Calculated properties

BiIn₂SbS₆ (space group Pmn2₁, orthorhombic) (+1.5% (100) biaxial strain) was studied in r2SCAN, where its atomic volume equals 25.2 Å^3/atom.
ZnRu₂V (space group P4/mmm, tetragonal) (-1.5% axial strain in the [110] direction) was studied in HSE06, where its lowest zone-center optical phonon frequency (negative if imaginary) equals 83.46 cm-1.
Within RPA@r2SCAN, MoNb (space group Cmmm, orthorhombic) is found to have a formation energy per atom of -0.08 eV per atom.
Within r2SCAN, NbGaF6 (space group P312) (+0.8% biaxial strain in the (0001) plane) (remark: doubtful: it relaxed to a cell whose proportions differ from the given one's by over 8%; without LO-TO splitting) is found to have a highest Γ-point phonon frequency of 660 cm-1.
ordered ScAl₀.₇₅In₀.₂₅O₃ (space group P1̄, triclinic) was studied in PBEsol, where its transverse elastic wave velocity in the polycrystal equals 4.511 km/s and its elastic-constant Debye temperature TD equals 697.1 K.
Y2ScNiCu2Al3 (space group Amm2) was studied in r2SCAN+rVV10, where its electronic DOS in a window of about ±0.2 eV centered on the Fermi energy equals 0.720 states/eV per atom.
Nb2VRh (space group P4/mmm) was studied in HSE12, where its theoretical energy band gap equals 0.00 eV.
Within OFR2, beta-molybdenum monoboride (space group Cmcm, orthorhombic) (+1% (010) biaxial strain) is found to have an electronic DOS in a window of about ±0.2 eV centered on the Fermi energy of 0.444 states/eV per atom, a mean magnitude of the group velocity on the Fermi surface of 5.775 10⁵ m/s, an elastic strain energy of 3.546 meV per atom and an average in-plane stress (σxx + σyy)/2 (tensile > 0) of 5.512 GPa.